When RhTa2Zr2(110) surface (I4/mmm, tetragonal) (t_film = 9.4 Å) is calculated with PBEsol, the E_vac − E_F is 4.23 eV.
We ran HISS on Sn2ZnHf6(10-10) surface (P-62m, hexagonal) (t_film = 19.8 Å) and found that its E_vac − E_F is 4.04 eV.
When Ga3Y(111) surface (Pm-3m, cubic) (t_film = 14.6 Å) is calculated with vdW-DF-cx, the E_vac − E_F is 4.11 eV.
We ran r2SCAN on the (110) surface of IrPt8 (I4/mmm) (5.9 Å film) and found that its E_vac − E_F is 5.69 eV.